Crystal & Space group & Functional & Remark & Result \\
\hline
NaCoMnCl6 & C2/c & r2SCAN+U & - & absolute difference between majority- and minority-spin VBM energies 0.27 eV; spin splitting between the conduction band edges 2.29 eV \\
K6SbO5Br & F-43m & r2SCAN+rVV10 & - & energy above the ground-state hull 79 meV per atom; cohesion energy 3.50 eV atom⁻¹; volumetric mass density 2.67 g/cm³; formation energy per atom including spin-orbit coupling -1.643 eV atom⁻¹ \\
BaLaIn4 & F-43m & r²SCAN & - & average volume per atom 29 Å3/atom \\
C6H4Br2 & P21/c & r2SCAN+rVV10 & - & first-order pressure coefficient of the electronic gap -131 meV/GPa; calculated hydrostatic deformation potential of the gap (dE_g/dlnV) 1.38 eV; calculated direct band gap deformation potential ∂Eg,dir/∂ln V 0.04 eV; B 10.5 GPa \\
Sr2GeN2 & Cmce & r²SCAN & - & G 38.3 GPa; elastic modulus (E) 96.5 GPa; Poisson's ratio ν 0.26; volumetric mass density 4.87 g/cm³; B 66.6 GPa; universal anisotropic index 0.24 \\
C8H7BF3K & Pca21 & r2SCAN+rVV10 & - & 44 component of the elastic stiffness tensor in Voigt notation 2.8 GPa; 55 component of the elastic stiffness tensor in Voigt notation 5.6 GPa; 66 component of the elastic stiffness tensor in Voigt notation 4.1 GPa \\
CsGdTe2 & R-3m & r2SCAN+rVV10 & - & abs(m_spin) on Gd (SOC) 7.01 Bohr magnetons \\
SmMoO4 & C2/c & r2SCAN+U & 4f levels left out & calculated energy gap 1.1 eV \\